First-principles data

Task: estimate the SCAN result for monoclinic Pd7Ta (space group C2/m, #12).
Answer: atomic volume 14.9 Å^3/atom